Calculated properties

Within r²SCAN, an O vacancy with added F near the interface of Al2O3 on Ge(001) (0.4 Å into the amorphous Al2O3 from interface 1, the upper (001) face of Ge against Al2O3) (remark: one site in one model; includes a wider rearrangement of the stack; not checked against measurements) is found to have an Eb,F (positive if bound) w.r.t. interstitial F 5.1 Å into amorphous Al2O3 at EF = EV(Ge) of 1.04 eV and a F binding energy (positive if bound) relative to interstitial F 5.1 Å into amorphous Al2O3, Fermi level at mid-gap of Ge of 0.78 eV.